DFT results

When O6Sb2TiZn [P1, triclinic] is calculated with r2SCAN, the dNN(Ti–O) is 1.78 Å, the dNN(Zn–O) is 1.93 Å and the dNN(Sb–O) is 2.02 Å.
When Mo4Zn5 [I4/mmm, tetragonal] is calculated with r2SCAN, the imaginary part of the interband dielectric function at 3 eV is 26 and the imaginary part of the interband dielectric function at 5 eV is 12.
We ran r2SCAN on FeRu5Sc2Si2 [P4/mbm, tetragonal] and found that its scandium electric field gradient (Vzz) is -2.60 ×10²¹ V/m², its Sc quadrupolar asymmetry parameter ηQ is 0.54, its absolute value of eQV_zz/h at the scandium nucleus is 13.8 MHz, its highest pure quadrupole resonance frequency of scandium is 2.87 MHz, its silicon electric field gradient (Vzz) is 0.63 ×10²¹ V/m² and its Si quadrupolar asymmetry parameter ηQ is 0.43.
We ran r2SCAN on Al6LaPt4 [P-6m2, hexagonal] and found that its N(EF) including spin-orbit coupling is 0.38 per eV per atom and its binding energy per atom relative to free atoms (SOC included) is 5.28 eV/atom.
We ran r2SCAN on AsGa2Nb5 [I4/mcm, tetragonal] and found that its real part of the dielectric function at 633 nm is 4.6 and its imaginary part of the dielectric function at 633 nm is 21.
When C9H7ClN2S2 [P21] is calculated with r2SCAN+rVV10, the formation energy per atom is 0.04 eV/atom.
We ran r2SCAN on PtYZn [P-62m, hexagonal] and found that its maximum ρλ over the transport axes is 20.3 ×10⁻¹⁶ Ω m².
When LaScAgAl [F-43m] is calculated with r2SCAN, the imaginary part of the interband dielectric function at 3 eV is 15 and the imaginary part of the interband dielectric function at 5 eV is 4.0.
We ran r2SCAN+U on Ba3Nb2O9V [P-3m1, trigonal] and found that its in-plane electron effective mass m*ab is 0.82 m_e and its me*[001] is 0.97 m_e.
When O4PdSb [I41md, tetragonal] is calculated with r2SCAN, the calculated fundamental gap including spin–orbit effects is 0.00 eV.
When Ir2Se4Zn [Fd-3m, cubic] is calculated with r2SCAN, the effective mass of electrons is 0.31 m_e.
We ran r2SCAN on AgO6Sr2W [C2/m, monoclinic] and found that its bulk elastic modulus is 112 GPa.
When Mn2SiW [P4/mmm, tetragonal] is calculated with r2SCAN, the maximum ρλ over the transport axes is 25.9 ×10⁻¹⁶ Ω m².
When GeTi3 [Pmmn, orthorhombic] is calculated with r2SCAN (remark: With all its spins parallel, the crystal lies 3.6 meV per spin above this order in r2SCAN, which is far less than in the model. So its spins don't follow the model, and none of these values can be relied on), the asymptotic Curie temperature is -4.0 K.
When Sr2TiRuO6 [P4/mmm] is calculated with r2SCAN, the maximum ρλ over the transport axes is 588 ×10⁻¹⁶ Ω m² and the degree of transport spin polarisation is -100 %.
When BaBr6Ga2 [R3, rhombohedral] is calculated with r2SCAN+rVV10, the hole eff. mass (ab plane) is 9.2 m_e and the hole effective mass along [001] is 1.1 m_e.
When NbTe2 [Fmm2] is calculated with r2SCAN+rVV10, the width of the photon-energy range with hyperbolic dispersion is 0.04 eV and the mean ε2 over 800–2500 nm (interband only, no Drude term) is 7.5.
We ran r2SCAN+rVV10 on AlKTe2 [I4/mcm, tetragonal] and found that its energy separation between the two highest valence bands is 0.00 eV.
When Cr2Pd9Zn [P4/mmm] is calculated with r2SCAN + SOC, the magnetocrystalline anisotropy constant is -0.35 MJ/m³ and the magnetic anisotropy energy (MAE) is -0.19 meV per magnetic atom.
We ran r2SCAN+U on BaMn2Nd2O7 [I4/mmm, tetragonal] and found that its mean Bader effective charge QB of Ba is 1.57 e, its mean Bader effective charge QB of Nd is 2.17 e, its mean Bader effective charge QB of Mn is 1.78 e and its mean Bader effective charge QB of O is -1.35 e.
When RuSeTe [P213, cubic] is calculated with r2SCAN + SOC, the spin splitting ΔEVB is 37 meV, the valence-band spin-splitting coefficient α is 0.34 eV Å, the spin-splitting energy ΔE (CB) is 0.00 meV and the spin-splitting parameter α of the conduction band is 0.07 eV Å.
When Cu2Nb3S6 [P3m1, trigonal] is calculated with r2SCAN+rVV10, the mean Bader effective charge QB of Cu is 0.45 e, the mean Bader effective charge QB of Nb is 1.58 e and the mean Bader effective charge QB of S is -0.94 e.
We ran r2SCAN on Ge4Hf2Nb3 [Pnma, orthorhombic] and found that its average volume per atom is 17.3 Å3/atom.
We ran r2SCAN on Ir2ScY [P4/mmm, tetragonal] and found that its formation energy per atom is -0.96 eV/atom.
When Nb3Ni [Cmmm, orthorhombic] is calculated with r2SCAN, the Nb-4d N(EF) per eV per Nb atom is 0.78 and the Ni-3d N(EF) per eV per Ni atom is 0.46.
We ran r2SCAN+rVV10 on La2TeI2 [R-3m] and found that its unscreened Drude ħω_p is 2.71 eV, its minimum unscreened plasma energy over polarizations is 0.22 eV, its lowest plasmon energy is 10.48 eV, its localised surface plasmon Q factor (−ε1/ε2) for 633 nm light is 0.05, its solar absorptivity of the opaque material is 64 % and its daylight transmittance of a 10 nm film is 68 %.
We ran r2SCAN+U on MoNb2O6 [C2/m, monoclinic] and found that its Nv at 300 K is 2.6e+20 cm⁻³, its energy separation to the next valence band of the same spin is 0.01 eV and its splitting between the highest spin-up and highest spin-down valence states is 1.04 eV.
When Ca3GaN3 [P21/c, monoclinic] is calculated with r2SCAN + SOC, the spin splitting ΔEVB is 0.00 meV, the valence-band spin-splitting coefficient α is 0.00 eV Å, the spin-splitting energy ΔE (CB) is 0.00 meV and the spin-splitting parameter α of the conduction band is 0.00 eV Å.
When MgCO3·3H2O nesquehonite is calculated with r2SCAN, the r2SCAN band gap without spin-orbit coupling is 5.81 eV.
We ran r2SCAN on La2MgGa3Al4 [P-4m2] and found that its reflectivity at 450 nm is 59 %, its reflectivity at 550 nm is 56 %, its reflectivity at 633 nm is 57 % and its reflectivity at 650 nm is 58 %.
When Nb7Mo5 [Cmmm] is calculated with r2SCAN, the imaginary part of the interband dielectric function at 3 eV is 19 and the imaginary part of the interband dielectric function at 5 eV is 20.
When Br2K8O3 [C2/m, monoclinic] is calculated with r2SCAN+rVV10 shifted to the HSE06 gap, the zero-frequency electronic refractive index is 1.61, the electronic dielectric constant is 2.60, the n(589 nm) is 1.73, the optical birefringence (λ → ∞) is 0.020, the optical birefringence at 589 nm is 0.020 and the direct absorption onset at α = 1 μm⁻¹ is 2.27 eV.